First-principles data

compound	symmetry	system	theory	remark	result
2H-MoSe2	-	interstitial P	DD-RSH-CAM	a lower state may be missing; this method missed its lab check on levels	PL band width W(300 K) for electron capture by the 0 state 0.16 eV
calcium-doped wurtzite ZnO (25% of cation sites)	-	(0001) film at +1% biaxial strain, one quasi-random Zn36Ca12O48 cell, single domain	LDA	the same calculation in r2SCAN+rVV10 missed its lab check	effective piezoelectric coefficient d33,f of a clamped film along the film normal 14.29 pm/V
water-induced splitting of the Si–N linkage of Si(NH2)3-NHSiH3 (a molecular model of silicon nitride) in aqueous media	-	3 further explicit waters, in pure water, associative path	DLPNO-CCSD(T)/CBS//B3LYP-D4 plus ωB97M-V/SMD solvation	this method missed its lab check; the change with temperature is unreliable; ωB97M-V's Si-N barriers are far below those from measured etch rates	common logarithm of the transition-state theory (TST) rate per bond per second in pure water at 80 °C -1.2; common logarithm of the transition-state theory (TST) rate per bond per second in pure water at 160 °C -0.1
cyclo[C(CH2CH3)(SiI3)CHCHCHCH] on the Ni termination of δ-Ni2Si(100) (cell axes b < a < c)	-	-	detailed balance with unit sticking on optB88-vdW//rev-vdW-DF2	the same calculation in rev-vdW-DF2 missed its lab check on binding energies	base-10 logarithm of the desorption rate constant in s⁻¹ at 200 °C -1.2; base-10 logarithm of the desorption rate constant in s⁻¹ at 300 °C 2.5; base-10 logarithm of the desorption rate constant in s⁻¹ at 400 °C 5.1
polar orthorhombic (Pca21) Hf0.5Zr0.5O2 with Y on 6.25% of the cation sites, compensating vacancies on 1.56% of the O sites and uncompensated vacancies on 1.56% of the O sites	-	stress-free, one quasi-random Hf15Zr15Y2O62 cell, uniform polarization reversal with oxygen crossing the cation planes, through Pbcm	PBEsol	the same calculation in r2SCAN+rVV10 missed its lab check; real films switch at far lower fields	intrinsic coercive field from the maximum slope of the switching path, forward 16.4 MV/cm; intrinsic coercive field from max. dE/dP along the path, backward switching 16.0 MV/cm
O-for-N substitution at the (10-10) 180° domain wall of wurtzite-structure AlN	-	the zigzag inversion boundary IDB*, at -2% biaxial strain across the polar axis, charge +1, one defect per 92 Å² of wall, wall moving held flat	HSE06 on r²SCAN+rVV10 geometries	not checked against measurements; uncorrected for its images' field, which can attract the wall	ΔE‡ of the domain-wall step through the defect, easier direction 3.530 eV; activation energy for the domain wall to step through the defect (harder direction) 3.784 eV; overall energy barrier for the domain wall to pass the defect, easier direction 3.929 eV; overall activation energy for the domain wall to cross the defect, harder direction 3.976 eV
gas-phase reaction SiCl3OCH(CH3)2 → SiCl3OC(CH3)2 + H	-	-	a collision-limit estimate on ωB97M-V//PBE0-D3(BJ) with Lindemann falloff	not checked against measurements	log10 of an upper bound on the rate constant in s⁻¹ at 300 °C, in 100 Pa of N2 -19.2
vapor-phase elimination of atomic O from YOCl to give YCl	-	-	CCSD(T)//ωB97X-D3(BJ)	not checked against measurements	ΔE_diss(0 K) 6.49 eV
amorphous In-Ga-Zn oxide (In:Ga:Zn = 3:1:1)	-	O atom (bonded to 2 In and 1 Zn; 2.70 Å from the defect) at an O vacancy (charge +2; the missing O was bonded to 2 In and 2 Zn; nearest metals In at 2.2 Å, In at 2.3 Å, Zn at 2.4 Å, Zn at 2.8 Å and Zn at 3.0 Å)	r2SCAN	such values missed their lab check; a learned potential made the glass	nuclear quadrupole coupling constant C_Q of ¹⁷O -3.33 MHz; electric field gradient asymmetry parameter 0.43
3-atom Ir nucleus on a Cu(100) substrate	-	lowest form found, unreacted with the surface	r²SCAN+rVV10	this method missed its lab check; rests on an intact structure that is metastable against reacting with the surface	binding energy per atom relative to isolated adatoms (positive = bound) 0.89 eV; single-atom removal energy, referenced to an isolated adatom on the surface 1.57 eV; E/atom above the bulk metal 1.66 eV; cohesive energy per atom of the adsorbed cluster, including its bonding to the surface, vs. free atoms (positive = bound) 5.92 eV
α-Al2O3	-	Rh atom occupying an Al lattice site, neutral, 1e20 defects/cm³, averaged over directions	r²SCAN + T-matrix and Boltzmann transport	this method missed its lab check	LTC at 300 K with the defect modelled solely by its mass difference ΔM 31.2 W/(m·K); κL (300 K, defect IFC perturbation only) 36.9 W/(m·K)
the reaction Ti(CH3)Cl3(g) + 3 Al(CH3)3(g) → Al3Ti(s) + 7/2 C2H6(g) + 3 CH3Cl(g)	-	-	RPBE//rev-vdW-DF2	this method missed its lab check, putting depositions too far uphill	reaction energy (electronic) 0.64 eV; Gibbs reaction energy at 200 °C, all gases at 1 bar each 0.64 eV; Gibbs reaction energy at 300 °C, all gases at 1 bar each 0.57 eV; Gibbs reaction energy at 400 °C, all gases at 1 bar each 0.52 eV
reaction 3 Ir(C2H4)2Cp(g) + 1/2 Si2Cl6(g) + 3 H2(g) → Ir3Si(s) + 3 CpH(g) + 6 C2H4(g) + 3 HCl(g)	-	-	RPBE//rev-vdW-DF2	this method missed its lab check, putting depositions too far uphill	reaction energy (electronic) -0.47 eV; Gibbs reaction energy at 200 °C, all gases at 1 bar each -4.98 eV; Gibbs reaction energy at 300 °C, all gases at 1 bar each -5.89 eV; Gibbs reaction energy at 400 °C, all gases at 1 bar each -6.77 eV
wet-etch reaction in which aqueous F⁻ breaks the Ge-H bond of a Ge(SiH3)2(OH)-H cluster modeling SiGe	-	3 further explicit waters, etchant at 1 mol/L, associative path	LC-ωPBE-D3(BJ)/SMD//B3LYP-D4	this method missed its lab check; the change with temperature is unreliable; ωB97M-V's barriers for Ge and SiGe are far above those from measured etch rates	lg(k/s⁻¹) per bond from Eyring theory at 80 °C and c(etchant) = 1 mol/L -11.5
the gas-phase dissociation OsOF3⁺ → OsOF2⁺ + F	-	-	ωB97M-V//ωB97X-D3(BJ)	not checked against measurements	energy of dissociation at 0 K 2.75 eV
Si	-	substitutional Se dopant	HSE06	a further charge may be stable	highest stable defect charge state 2 e; lowest stable charge state q 0.00 e
zinc-blende Ge0.5Si0.5	-	Hf atom occupying a Ge lattice site	DD-RSH-CAM	-	shortest Hf–Si bond length, q = 0 2.52 angstrom; off-center distance of the Hf dopant, charge state 0 0.93 angstrom
freestanding 6-cation-layer (001) slab cleaved from bulk C2/m β-Ga2O3	-	indexed on a 12.2 × 3.0 × 5.8 Å cell, 2×1 cell, with 1 × (O replaced by 2 Cl) on each face per 37 Å² cell	one-shot HSE06 on r²SCAN+rVV10 orbitals and geometries	this method missed its lab check; the k-mesh can miss a band edge	bulk-referenced ionization potential (average of the two surfaces) 8.74 eV
gaseous ZnMe	-	name: methylzinc	binary-encounter-Bethe (BEB) theory on Hartree-Fock orbitals with an ωB97M-V threshold	not checked against measurements	maximum total electron ionization cross section σ_max 6.50 Å²; position of the maximum in the electron ionisation cross-section 68 eV
gas-phase reaction MoOF4 + SiH(NH2)3 → MoH(OSi(NH2)3)F4	-	second reactant: a molecular model of a hydride on nitride; surface modeled: silicon nitride	transition-state theory with Eckart tunneling on ωB97M-V//ωB97X-D3(BJ)	not checked against measurements; another of the model's groups binds in the highest saddle, which may lie too low	log10 P_rxn (per collision, T = 100 °C, high-pressure limit) -16.4; log10 P_rxn (per collision, T = 200 °C, high-pressure limit) -14.4; log10 P_rxn (per collision, T = 300 °C, high-pressure limit) -13.1; log10 P_rxn (per collision, T = 400 °C, high-pressure limit) -12.1
single Zn dopant replacing a host atom 4.6 Å under the Nb(110) surface	-	-	RPBE on rescaled rev-vdW-DF2 geometries	the same calculation in rev-vdW-DF2 missed its lab check on pure metals	formation energy of substitutional Zn on the Nb site (referenced to the elemental solids) 0.05 eV
single gas-phase pair of neutral Ag and Cs atoms	-	lowest electronic state found	scalar-relativistic r²SCAN	-	energy of the HOMO with the atoms 2.4 Å apart -3.30 eV; energy of the HOMO with the atoms 2.6 Å apart -3.30 eV
an adlayer of CH on Si-terminated PtSi(011) (axes b < a < c)	-	1.58 nm² cell	r²SCAN+rVV10//rev-vdW-DF2	not checked against measurements; the surface itself rearranges; lies above a mixture of thinner and denser layers in rev-vdW-DF2; may be too high, as it was run without spin	mean energy of formation per adsorbate from CH4(g) and H2(g) at 2.5 per nm² 1.95 eV; mean energy of formation per adsorbate from CH4(g) and H2(g) at 5.1 per nm² 1.93 eV
A15 Nb3Pt	Pm-3n	r2SCAN structure	HSE06	the lattice has imaginary phonons at 295 K in one or more functionals	ballistic conductance per unit area across the (001) plane 0.496 ×10¹⁵ S/m²; ballistic conductance per unit area across the (110) plane 0.513 ×10¹⁵ S/m²; ballistic conductance per unit area across the (111) plane 0.516 ×10¹⁵ S/m²
a shorted capacitor of tetragonal (P4mm) KNbO3 (001) between TiN(001) electrodes	-	17 cation planes thick, ending in NbO2, rock-salt TiN strained to fit the film, abrupt single-domain model	RPBE on r²SCAN+rVV10 geometries	the same calculation in HSE06 missed its lab check; the electrode is strained by up to 6.0%; sensitive to the k-mesh; carriers spilled into the film in r2SCAN+rVV10, so barriers and fields reflect a pinned band edge, not the interface	electron barrier height for polarization directed away from the interface -0.36 eV; electron barrier height for polarization directed toward the interface -0.39 eV; hole Schottky barrier height with polarization pointing away from the interface 2.00 eV; hole injection barrier at the electrode to which the polarization points 2.03 eV
a-GaZnO (Ga:Zn = 1:1)	-	Ga atom (bonded to 4 O; 3.24 Å from the defect) at an O vacancy (charge +2; the missing O was bonded to 1 Ga and 3 Zn; nearest metals Zn at 2.0 Å, Zn at 2.3 Å, Zn at 2.5 Å, Ga at 3.2 Å and Ga at 3.2 Å)	r2SCAN	such values missed their lab check; a learned potential made the glass; includes a lasting rearrangement of the glass	NQCC C_Q for Ga-71 17.9 MHz; electric field gradient asymmetry parameter 0.51
Ta_i in amorphous Ti47N33O20	-	relaxed from the largest voids, mean over sites	RPBE on r²SCAN geometries	the same calculation in r2SCAN missed its lab check; a learned potential made the glass; single hops understate the barrier to diffusion	smallest single-jump activation barrier 1.35 eV; solution energy at the easiest hop's saddle against bulk Ta 2.35 eV
HfCuSi	Pnma, no. 62	r2SCAN structure, axes b < a < c	LAK	-	ρ₀λ product along a (constant mean free path approximation) 13.7 ×10⁻¹⁶ Ω m²; resistivity–mean free path product for transport along b, constant-λ approximation 21.3 ×10⁻¹⁶ Ω m²; resistivity–mean free path product for transport along c, constant-λ approximation 23.3 ×10⁻¹⁶ Ω m²; resistivity-mean free path product ρλ in the constant-λ approximation (from the orientationally averaged conductivity) 18.4 ×10⁻¹⁶ Ω m²
an O vacancy near the interface of amorphous SiO2 on amorphous InGaZnO4 (model 2)	-	2.3 Å into the amorphous InGaZnO4 from interface 1, total charge +2, reaction: H in the O vacancy + H on a nearby anion → the vacancy + H2	HISS	one path at one site in one model; an end point may not be fully relaxed; may include a change elsewhere in the stack; no saddle lies above both ends; not checked against measurements	reverse energy barrier 0.00 eV
reaction of NiCl2 with Si2H6 to form Ni(SiH3)Cl and SiH3Cl in the gas phase	-	-	transition-state theory with Eckart tunneling on CCSD(T)//ωB97X-D3(BJ) (ωB97X-V for some structures)	not checked against measurements; a large T1 diagnostic; its basis overbinds saddles with such heavy atoms, so the barrier is probably too low	base-10 logarithm of the limiting high-pressure rate constant k∞ in cm³ molecule⁻¹ s⁻¹ at 100 °C -20.4; base-10 logarithm of the limiting high-pressure rate constant k∞ in cm³ molecule⁻¹ s⁻¹ at 200 °C -18.9; base-10 logarithm of the limiting high-pressure rate constant k∞ in cm³ molecule⁻¹ s⁻¹ at 300 °C -17.9; base-10 logarithm of the limiting high-pressure rate constant k∞ in cm³ molecule⁻¹ s⁻¹ at 400 °C -17.1
reduced-density amorphous InGaZnO4 (ρ = 5.53 g cm⁻³)	-	O atom (neighbours Ga at 1.91 Å (which has 4 O), Zn at 1.98 Å (4 O), Zn at 2.06 Å (4 O), In at 2.27 Å (5 O); 2.33 Å from the defect) at an O vacancy (charge +2; the missing O was bonded to 1 Ga and 2 Zn; nearest metals Zn at 2.2 Å, Ga at 2.3 Å, Zn at 2.5 Å, Zn at 3.1 Å and Ga at 3.7 Å)	r2SCAN	not checked against measurements; a learned potential made the glass; without the cell's charged background, about 0.2 eV higher per unit of positive charge; with the core hole its sign may differ	O 1s BE shift (initial state only) vs. mean O BE of the defect-free film 1.09 eV; initial-state ΔBE(O 1s) vs. the same atom without the defect 1.21 eV
dried amorphous SiO2, with strained, exposed Si and 1.4 free OH per nm²	-	reaction O-H* + SiMe3(NMe2) → O-SiMe3* + HNMe2 (SiMe3(NMe2) = (dimethylamino)trimethylsilane), 1.45 nm² cell	optB88-vdW//r²SCAN+rVV10	r2SCAN+rVV10 missed its lab check on barriers; one patch of a glass that a learned potential made; the slab has a lower form	surface reaction barrier starting from the adsorbed state 1.26 eV; energy of the transition state with respect to the separated reactants -0.69 eV